Computed values

ordered Mg$_{0.75}$Zn$_{0.25}$Te (P$\bar{4}$3m, cubic), Li dopant on a Mg site ($\mathrm{Li_{Mg}}$)
functional: r2SCAN+rVV10 with HSE06 band edges
remark: further charges may be stable
PL FWHM (300 K, electron capture, initial charge 0): 0.35 eV

α-GeTe (R3m), interstitial Ru
functional: r2SCAN+rVV10 with HSE06 band edges
emission FWHM at 300 K for hole capture in charge state -1: 0.20 eV

Ga$_{2}$BaSe$_{4}$ (Cccm, orthorhombic), missing Se atom ($\mathrm{v_{Se}}$), at fractional coordinates (0.24, 0.91, 0), position 8l
functional: r2SCAN+rVV10 with HSE06 band edges
PL FWHM (300 K, electron capture, initial charge +1): 0.55 eV

ordered Mg$_{0.8}$Zn$_{0.2}$O (C2/m, monoclinic), O self-interstitial ($\mathrm{O_{i}}$)
functional: r2SCAN with HSE06 band edges
remark: further charges may be stable
emission FWHM at 300 K for hole capture in charge state -2: 0.84 eV

Y$_{3}$O$_{4}$Br (Cmcm, orthorhombic), Br self-interstitial ($\mathrm{Br_{i}}$)
functional: r2SCAN with HSE06 band edges
PL FWHM (300 K, electron capture, initial charge 0): 0.65 eV

PZT 50/50 (Pb$_{2}$ZrTiO$_{6}$) (R3m, rhombohedral), interstitial Co atom ($\mathrm{Co_{i}}$)
functional: DD-RSH-CAM
remark: further charges may be stable
PL FWHM (300 K, electron capture, initial charge +3): 0.61 eV

antimony sulfate (Sb$_{2}$(SO$_{4}$)$_{3}$) (P2$_{1}$/c, monoclinic), O self-interstitial ($\mathrm{O_{i}}$)
functional: r2SCAN with HSE06 band edges
PL FWHM (300 K, electron capture, initial charge -1): 0.88 eV

Ag$_{2}$CaO$_{4}$ (I4$_{1}$/a, tetragonal), Ni dopant on a Ca site ($\mathrm{Ni_{Ca}}$)
functional: r2SCAN with HSE06 band edges
PL FWHM (300 K, electron capture, initial charge +1): 0.36 eV

double perovskite tricalcium tungstate, N dopant on an O site ($\mathrm{N_{O}}$), Wyckoff 4e, x = 0.26, y = 0.73, z = 0.43
functional: r2SCAN with HSE06 band edges
PL FWHM (300 K, electron capture, initial charge 0): 0.76 eV

beryllium carbide (Be$_{2}$C) (Fm$\bar{3}$m, cubic), vanadium dopant on a Be site
functional: r2SCAN with HSE06 band edges
PL FWHM (300 K, electron capture, initial charge +2): 0.53 eV

HfCaSiO$_{5}$ (C2/c, monoclinic), missing O atom ($\mathrm{v_{O}}$), Wyckoff 4e, x = 0, y = 0.09, z = 0.25
functional: r2SCAN with HSE06 band edges
remark: further charges may be stable
emission FWHM at 300 K for hole capture in charge state +1: 0.74 eV

bixbyite In2O3 (Ia-3), Mo on In's site, site 24d at 0.28 0 0.25
functional: DD-RSH-CAM
remark: further charges may be stable
emission FWHM at 300 K for hole capture in charge state +2: 0.68 eV